DFT results

According to LDA, Sr3AsBr3 in No. 221 (remark: doubtful) has a mean electronic relative permittivity of 5.381 and a long-wavelength refractive index (mean over directions) of 2.320.